compound & space group & functional & surface energy [J/m²] \\
\hline
ZrMnGe (101) surface & Pnma & r²SCAN & 2.01 \\